Calculated properties

With r2SCAN, we obtain for tetragonal TiV2Sn (space group P42/mmc) a N(E_F) with SOC of 0.66 per eV per atom.